First-principles data

Calculations on TaIO2F4 in C2 with r2SCAN+D4 yield a formation energy of -2.41 eV/atom.
With PBEsol, harmonic, we obtain for RbCuS in Cmcm (element: Cu) a frequency of the lowest optical phonon at the zone's centre by PBEsol (negative if imaginary) of 45 cm⁻¹, a highest phonon at Γ without the LO shift by PBEsol of 426 cm⁻¹, a lowest phonon among the waves that double the cell (negative if imaginary) by PBEsol of -16 cm⁻¹, a most imaginary phonon (negative, or 0 if there is none) by PBEsol of -16 cm⁻¹ and a top of the phonon spectrum by PBEsol of 434 cm⁻¹.
Calculations on YCuSeS in P3m1 with hybrid DFT (HSE06) yield a theoretical band gap of 2.21 eV.
Calculations on LuHfSbTe in R3m (wavelength: 800, thickness: 10) with PBEsol, for the best-conducting or the mean polarisation yield an energy of the lowest plasmon for the best-conducting or the mean polarisation of 16.86 eV.
Calculations on LiAlSi in P4/nmm with DFT (r2SCAN) yield a theoretical band gap of 0.00 eV.
With r2SCAN with independent particles and HSE06's gap, we obtain for Hg3Sb2OF6 in C2 an electronic permittivity by independent particles of 3.76, a spread of the onset of absorption between polarisations of 0.89 eV, a limiting solar efficiency of a film 500 nm thick of 3.6 % and an absorption coefficient at 589 nm of 0.00 per μm.
Calculations on Sb2O2ClF in Cm with HSE06+D3 yield a theoretical band gap of 4.03 eV.
With derived from r2SCAN and from Eliashberg theory (on PBEsol's linear response), we obtain for cubic Laves phase ZrW2 a thermodynamic critical field at 0 K of 0 mT.
With r2SCAN+rVV10, we obtain for Li2MoO4 in Pmn2_1 a hydrostatic piezoelectric coefficient of 5.9 pC/N, a least principal strain coefficient in a field along the polar axis of -7.0 pC/N, a largest piezoelectric shear coefficient of 20.9 pC/N and a largest coupling of a shear thickness vibration of 12.1 %.
With DFT (r2SCAN), we obtain for BaIrSi3 in I4mm a density of 7.09 g/cm³, an energy above competing phases of 66 meV/atom, a cohesive energy of 5.19 eV/atom and a states at Fermi level of 0.34 per eV per atom.
Calculations on Na2Be(N3)N in Aea2 with DFT (r2SCAN) (remark: without LO-TO splitting) yield a highest zone-center phonon of 2152 cm-1.
With r2SCAN+rVV10, we obtain for CsCl-type TlCl a density-of-states mass of the electrons of 0.52 mₑ, an electron mass in the lightest direction of 0.25 mₑ, an electron mass in the heaviest direction of 0.25 mₑ, an electrons' distance to the next band at their edge of 4.63 eV, a density-of-states mass of the holes of 0.95 mₑ and a hole mass in the lightest direction of 0.46 mₑ. When it is measured, the electron mass is 0.56 m_e (CsCl structure, polaron mass, R point) and the hole mass is 0.58 m_e (CsCl structure, along parallel, polaron mass, X point).
Calculations on Li2MgZnSb2 in I-42d with DFT (r2SCAN) yield a hole mass in the heaviest direction of 0.37 mₑ, a density-of-states mass of the holes of 1.33 mₑ, a holes' distance to the next band at their edge of 0.00 eV and a holes' least distance to the next band, among the states near their edge of 0.00 eV.
With DFT (r2SCAN), we obtain for Li2Zn3Al in P6_3/mmc a formation energy of -0.18 eV/atom.
Calculations on Mo3B2 in P4/mbm with isotropic Eliashberg theory in PBEsol yield a superconducting temperature by isotropic Eliashberg theory of 5.0 K.
With r2SCAN+rVV10, we obtain for CrCl2 in Pnnm (remark: or more) an electron mass in the heaviest direction of 50 mₑ.